{"formula": "tetragonal Na6 O5 Pb1", "sg": "#107", "xc": "DFT (r2SCAN)", "elastic stiffness C11 [GPa]": 120, "elastic stiffness C12 [GPa]": 53.7, "elastic stiffness C13 [GPa]": 41.9, "elastic stiffness C33 [GPa]": 102, "elastic stiffness C44 [GPa]": 34.2, "elastic stiffness C66 [GPa]": 47.9}